First-principles data

When Na6SbPS8 (space group No. 81) is calculated with PBE, the bulk modulus B is 22 GPa. We ran MACE-MPA-0 (machine-learned potential) on ordered HgSe0.8Te0.2 (space group No. 119) and found that its bulk modulus B is 39 GPa. When HfZrTi2S8 (space group P2/m) is calculated with PBE+D3(BJ), the bulk modulus B is 41 GPa. We ran PBE+D3(BJ) on ordered ZrSSe0.5Te0.5 (space group No. 6) and found that its bulk modulus B is 33 GPa. We ran PET-MAD-S 1.6 (machine-learned potential) on Zn4LaNaP4 (space group No. 10) and found that its bulk modulus B is 66 GPa. We ran r2SCAN on ordered BaI1.25Cl0.75 (space group No. 6) and found that its bulk modulus B is 24 GPa. We ran PET-OMat-S (machine-learned potential) on Ga4SbAs3 (space group P-43m) and found that its bulk modulus B is 54 GPa. We ran PET-OMat-S (machine-learned potential) on Hf2CrCN2 (space group No. 156) and found that its bulk modulus B is 225 GPa. When RbAlHf2O6 (space group P4/mmm) is calculated with SevenNet-l3i5+D3(BJ) (machine-learned potential), the bulk modulus B is 152 GPa. When Zn6Te5Se (space group P-4m2) is calculated with PET-OMAD-S (machine-learned potential), the bulk modulus B is 50 GPa. We ran PET-MAD-S 1.6+D3(BJ) (machine-learned potential) on ordered Cd0.75Hg0.25Se0.25S0.75 (space group No. 6) and found that its bulk modulus B is 58 GPa. When rock salt indium monotelluride is calculated with PBEsol, the bulk modulus B is 49 GPa. Experiment gives it a bulk modulus of 69.7 GPa (6-coordinate). When Fe3GaO6 (space group No. 146) is calculated with PET-OMat-S (machine-learned potential), the bulk modulus B is 188 GPa. When CoNiGeSi (space group P21/m) is calculated with SevenNet-0 (machine-learned potential), the bulk modulus B is 144 GPa. When Cd2ZnHgTe4 (space group Cm) is calculated with Stillinger-Weber (force field), the bulk modulus B is 45 GPa. We ran PET-MAD-S 1.6+D3(BJ) (machine-learned potential) on KRb2F3 (space group No. 15) and found that its bulk modulus B is 34 GPa. We ran PBEsol on Cu2SrN2 (space group No. 10) and found that its bulk modulus B is 92 GPa. When W2MoN3 (space group No. 155) is calculated with PET-MAD-S 1.6 (machine-learned potential), the bulk modulus B is 324 GPa. When Zn2Cu5 (space group No. 12) is calculated with PET-OMat-S (machine-learned potential), the bulk modulus B is 124 GPa. When ordered Sb2S1.5Te1.5 (space group No. 8) is calculated with MACE-MPA-0+D3(BJ) (machine-learned potential), the bulk modulus B is 44 GPa. We ran PBEsol on Ge3N4 (space group I-43d) and found that its bulk modulus B is 188 GPa. Measurements on Ge3N4 (γ, Fd-3m) find a bulk modulus of 296 GPa. We ran MACE-MPA-0 (machine-learned potential) on In2AlScO6 (space group No. 8) (remark: doubtful: this method may have relaxed the cell to another structure than the given one) and found that its bulk modulus B is 77 GPa. When MgZn3Ge4O12 (space group C2) is calculated with MACE-MPA-0 (machine-learned potential), the bulk modulus B is 65 GPa. We ran PBE on K3RbNi2O4 (space group Amm2) and found that its bulk modulus B is 26 GPa. We ran MEAM (force field) on CoTi3 (space group No. 221) (remark: doubtful: the cell is unstable against strain in DFT) and found that its bulk modulus B is 133 GPa. We ran SevenNet-l3i5 (machine-learned potential) on MoW2O9 (space group Cmmm) and found that its bulk modulus B is 157 GPa. We ran RPBE on PtRbCsCl6 (space group No. 216) and found that its bulk modulus B is 12 GPa. When Tl3NSeS2 (space group No. 8) is calculated with PET-MAD-S 1.6 (machine-learned potential) (remark: doubtful: it relaxed to a cell whose proportions differ from the given one's by over 8%), the bulk modulus B is 23 GPa. When ordered MgCdSn0.5Si0.5O4 (space group No. 44) is calculated with SevenNet-0 (machine-learned potential), the bulk modulus B is 130 GPa. When FeCo4 (space group I4/mmm) is calculated with PBE, the bulk modulus B is 201 GPa. When ordered Ge0.3Si0.7 (space group No. 44) is calculated with PET-OMat-S (machine-learned potential), the bulk modulus B is 77 GPa. When Ge5Si3C2 (space group Cm) is calculated with PBE, the bulk modulus B is 87 GPa.